Simulation summary

## TcSe₃O₄ [Pm]
r2SCAN+rVV10 results
atomic volume: 20.4 Å^3/atom

## Au₂Sn [Pnma]
r²SCAN results
atomic volume: 20.8 Å^3/atom

## ScMgGa2 [P4/mmm]
r²SCAN results
atomic volume: 17.9 Å^3/atom

## Tl₂MnGeSe₄ [I-42m]
r2SCAN+rVV10 results
atomic volume: 26.2 Å^3/atom